| formula | symmetry | functional | result |
|---|---|---|---|
| monoclinic Rb1 Se4 Te1 Tl1 | Cm | r2SCAN+rVV10 | Vzz at the Rb nucleus -2.27 ×10²¹ V/m²; Rb-site field-gradient asymmetry parameter 0.49; modulus of the rubidium nuclear quadrupole coupling e²Qq/h 7.34 MHz; highest Rb NQR frequency 3.81 MHz; Vzz at the Tl nucleus -7.21 ×10²¹ V/m²; Tl-site field-gradient asymmetry parameter 0.13 |
| TlNp6O18 | P1 | r2SCAN+U | total ms (with SOC) 0.99 μB per formula unit |